BaSr3Pt4Te4 (barium strontium platinum telluride) (C2/m), under uniaxial strain of +1% in the [010] direction, other dimensions fixed by r2SCAN → average distance from each atom to its closest neighbor 2.923 Å, shortest Ba–neighbor distance in the first coordination shell 3.487 Å, first-shell Ba bond distance (max.) 3.539 Å
Au1 Cu1 In2 O2 Se2 (P-4m2), at the lattice parameters of AuCuBi2O2Se2 by r2SCAN → average distance from each atom to its closest neighbor 2.442 Å, In-site bond length averaged over the 4 nearest neighbours 2.208 Å
Pt5Cu7 intermetallic (Cm), (001) in-plane biaxial strain of +3%, no out-of-plane cell relaxation by r2SCAN → average distance from each atom to its closest neighbor 2.625 Å, shortest Pt–neighbor distance in the first coordination shell 2.601 Å, first-shell Pt bond distance (max.) 2.836 Å
RhCu7 intermetallic (Fm-3m), (001) in-plane biaxial strain of +2%, no out-of-plane cell relaxation by r2SCAN → average distance from each atom to its closest neighbor 2.583 Å, shortest Rh–neighbor distance in the first coordination shell 2.583 Å, first-shell Rh bond distance (max.) 2.608 Å
As1 Ba4 Br1 Te2 (I4/mmm), at the lattice parameters of Ba4SbTe2Br by HSE06 → average distance from each atom to its closest neighbor 3.382 Å, As-site bond length averaged over the 6 nearest neighbours 3.391 Å
Zr2TiCo3Cu6 intermetallic (Fmmm), (001) in-plane biaxial strain of +1.6%, no out-of-plane cell relaxation by r2SCAN → average distance from each atom to its closest neighbor 2.468 Å, shortest Ti–neighbor distance in the first coordination shell 2.412 Å, first-shell Ti bond distance (max.) 2.733 Å
Cu4AgAl5 intermetallic (P4/mmm), under uniaxial strain of +2.4% in the [110] direction, other dimensions fixed by r2SCAN → average distance from each atom to its closest neighbor 2.602 Å
B1 S1 Sb1 (R-3m), at the lattice parameters of SbBSe by r²SCAN+rVV10 → average distance from each atom to its closest neighbor 2.407 Å, S-site bond length averaged over the 3 nearest neighbours 2.604 Å
Pd8 Se1 Te1 (C2), (001) in-plane biaxial strain of +2%, no out-of-plane cell relaxation by r2SCAN → average distance from each atom to its closest neighbor 2.586 Å, shortest Se–neighbor distance in the first coordination shell 2.429 Å, first-shell Se bond distance (max.) 2.667 Å
RbScGaF7 (rubidium scandium gallium fluoride) (Amm2), under uniaxial strain of +2.4% in the [001] direction, other dimensions fixed by HSE06 → average distance from each atom to its closest neighbor 2.079 Å, shortest Rb–neighbor distance in the first coordination shell 2.850 Å, first-shell Rb bond distance (max.) 3.361 Å
TaTiAl10 intermetallic (R-3), (11-20) in-plane biaxial strain of -1.5%, no out-of-plane cell relaxation by r2SCAN → average distance from each atom to its closest neighbor 2.705 Å, shortest Ta–neighbor distance in the first coordination shell 2.729 Å, first-shell Ta bond distance (max.) 2.871 Å
In4Bi (P-3m1), +3.6% shear strain between [0001] and [11-20] by r2SCAN → average distance from each atom to its closest neighbor 3.267 Å, shortest Bi–neighbor distance in the first coordination shell 3.362 Å
C1 Ge3 Sn4 (P3m1), +1.8% shear, axes [0001] and [1-100] by r2SCAN → average distance from each atom to its closest neighbor 2.450 Å, shortest Ge–neighbor distance in the first coordination shell 2.497 Å, first-shell Ge bond distance (max.) 2.670 Å
MgCu2O3 (Pmmn), +2.25% shear strain between [001] and [010] by r2SCAN → average distance from each atom to its closest neighbor 1.934 Å, shortest Cu–neighbor distance in the first coordination shell 1.900 Å, first-shell Cu bond distance (max.) 2.021 Å
Ag2 P1 Rb1 S4 (I-42m), at the lattice parameters of KAg2PS4 by PBEsol → average distance from each atom to its closest neighbor 2.311 Å, Rb-site bond length averaged over the 8 nearest neighbours 3.276 Å
Hf5Cd4Al intermetallic (P4/mmm), (001) in-plane biaxial strain of +1.5%, no out-of-plane cell relaxation by r2SCAN → average distance from each atom to its closest neighbor 3.038 Å, shortest Al–neighbor distance in the first coordination shell 2.947 Å, first-shell Al bond distance (max.) 3.076 Å